Q: What does r²SCAN give for CoCrN₂ (space group I4̄2d, No. 122)?
A: The ε2^inter(3 eV) is 12 and the ε2^inter(5 eV) is 6.9.

Q: What does r²SCAN give for Sr₂In₄Ga₃Al (space group P4̄m2, No. 115)?
A: The ε2^inter(0.5 eV) is 47, the ε2^inter(0.75 eV) is 23, the ε2^inter(1 eV) is 19, the ε2^inter(1.25 eV) is 22, the ε2^inter(1.5 eV) is 28 and the ε2^inter(2 eV) is 30.

Q: What does r²SCAN give for Nb₂NiGe₂ (space group C2/m, No. 12)?
A: The ε2^inter(0.5 eV) is 68, the ε2^inter(0.75 eV) is 47, the ε2^inter(1 eV) is 37, the ε2^inter(1.25 eV) is 30, the ε2^inter(1.5 eV) is 26 and the ε2^inter(2 eV) is 24.

Q: What does r²SCAN give for BaIrIn (space group C2/m, No. 12)?
A: The ε2^inter(0.5 eV) is 50, the ε2^inter(0.75 eV) is 37, the ε2^inter(1 eV) is 22, the ε2^inter(1.25 eV) is 15, the ε2^inter(1.5 eV) is 14 and the ε2^inter(2 eV) is 11.

Task: estimate the r²SCAN result for Pd₆PtGa (space group P4/mmm, No. 123).
Answer: ε2^inter(0.5 eV) 106, ε2^inter(0.75 eV) 67, ε2^inter(1 eV) 57, ε2^inter(1.25 eV) 38, ε2^inter(1.5 eV) 31 and ε2^inter(2 eV) 18

Task: estimate the r²SCAN result for SrPdAs (space group P63/mmc).
Answer: ε2^inter(3 eV) 5.7 and ε2^inter(5 eV) 4.6

Task: estimate the r²SCAN result for LaMgAu₄Zn₂ (space group R3̄m, No. 166).
Answer: ε2^inter(3 eV) 8.7 and ε2^inter(5 eV) 4.8

Q: What does r2SCAN+U+rVV10 give for HgMnF2 (space group R-3m)?
A: The ε2^inter(0.5 eV) is 0.00, the ε2^inter(0.75 eV) is 0.00, the ε2^inter(1 eV) is 0.00, the ε2^inter(1.25 eV) is 0.20, the ε2^inter(1.5 eV) is 15 and the ε2^inter(2 eV) is 10.